DFT (r2SCAN) predicts that orthorhombic Ru2Sc7Te2 (Imm2, orthorhombic) has a density of 5.30 g/cm³, an energy above competing phases of 21 meV/atom, a cohesive energy of 4.87 eV/atom and a states at Fermi level of 0.57 per eV per atom.
DFT (r2SCAN) gives kyanite (Al2SiO5) a density of 3.67 g/cm³, an energy above competing phases of -6 meV/atom and a cohesive energy of 6.46 eV/atom. As measured, it has a density of 3.68 g/cm³ (kyanite, single crystal).
DFT (r2SCAN) predicts that orthorhombic RhLaO3 has a density of 7.68 g/cm³ and a cohesive energy of 5.96 eV/atom. In the lab, RhLaO3 (Pnma) shows a density of 7.866 g/cm³ (perovskite, from unit-cell volume).
DFT (r2SCAN) predicts that LiBaAs (P-6m2) has a density of 4.46 g/cm³, an energy above competing phases of 44 meV/atom and a cohesive energy of 3.30 eV/atom.